Calculated properties

| formula | symmetry | system | functional | remark | workfunction [eV] |
|---|---|---|---|---|---|
| Hf₄TaN₄ | I4/m | (101) face, film thickness 11.4 Å | DFT (PBEsol) | - | 3.37 |
| Sc₂SbSe | R-3m | (11-20) face, film thickness 9.9 Å | DFT (PBEsol) | - | 3.69 |
| Zr2PdNi2 | - | (100) film, about 10 Å thick (on the ordered crystal's own axes), with Fe for the outermost Ni | r2SCAN meta-GGA | doubtful | 3.61 |
| Hf₂Ti₂Se₇Te | - | neutral Se vacancy (site 3 of 7) in a sheet, calculated in a cell of 36 atoms | DFT (PBEsol) | doubtful | 5.03 |